DFT results

Cs₃TiF₆ [No. 139] by DFT-r2SCAN => formation energy -3.25 eV per atom
TiPt₇ [No. 139] by EAM (force field) => V/N 15.3 Å^3/atom
Cu7Al [I4/mmm] by DFT-HSE06 => V/N 12.2 Å^3/atom
Ti₃Co₈Al [No. 156] by MACE-MPA-0 (machine-learned potential) => V/N 12.3 Å^3/atom